DFT results

formula & symmetry & system & method & remark & result \\
\hline
C-type Dy2O3 & - & calcium on the dysprosium site (Ca_{Dy}), Wyckoff 8a site, 6-fold coordinated by O, mean neighbour distance 2.28 Å & hybrid DFT (HSE06) & - & d_NN(Ca–O) at q = +2 2.19 Å; Ca off-site displacement, q = +2 0.38 Å; d_NN(Ca–O) at q = +1 2.21 Å; Ca off-site displacement, q = +1 0.33 Å; d_NN(Ca–O) at q = 0 2.27 Å; Ca off-site displacement, q = 0 0.09 Å \\
inverse spinel Zn2SnO4 & P4122, no. 91 & calcium on the zinc site (Ca_{Zn}), 4c Wyckoff site, 4 O neighbors, mean distance 1.99 Å & hybrid DFT (HSE06) & this charge state isn't settled & d_NN(Ca–O) at q = 0 2.15 Å; Ca off-site displacement, q = 0 0.02 Å \\
PbZrO3 & Pbam & Ca on Pb's site, on the 4h site with 8 O neighbours at a mean 2.73 Å & DFT (r2SCAN) & this charge state isn't settled & d_NN(Ca–O) at q = +1 2.46 Å; Ca off-site displacement, q = +1 0.10 Å; d_NN(Ca–O) at q = 0 2.45 Å; Ca off-site displacement, q = 0 0.12 Å; d_NN(Ca–O) at q = -2 2.31 Å; Ca off-site displacement, q = -2 0.11 Å \\
B-Ta2O5 & - & calcium on the tantalum site (Ca_{Ta}) & hybrid DFT (HSE06) & - & d_NN(Ca–O) at q = -1 2.12 Å; Ca off-site displacement, q = -1 0.32 Å; d_NN(Ca–O) at q = -2 2.16 Å; Ca off-site displacement, q = -2 0.13 Å; d_NN(Ca–O) at q = -3 2.14 Å; Ca off-site displacement, q = -3 0.09 Å \\
cubic Y2O3 & Ia-3 & Ca on Y's site, on the 8a site with 6 O neighbours at a mean 2.28 Å & DFT (r2SCAN) & - & d_NN(Ca–O) at q = 0 2.30 Å; Ca off-site displacement, q = 0 0.08 Å \\
sinoite (Si2ON2) & - & calcium on the silicon site (Ca_{Si}) & DFT (r2SCAN) & this charge state isn't settled & d_NN(Ca–O) at q = +4 2.28 Å; Ca off-site displacement, q = +4 2.91 Å; d_NN(Ca–O) at q = +2 2.10 Å; Ca off-site displacement, q = +2 3.03 Å; d_NN(Ca–O) at q = -1 2.06 Å; Ca off-site displacement, q = -1 1.00 Å \\
MgO & - & calcium on the magnesium site (Ca_{Mg}) & DFT (r2SCAN) & this charge state isn't settled & d_NN(Ca–O) at q = +1 2.20 Å; Ca off-site displacement, q = +1 0.01 Å \\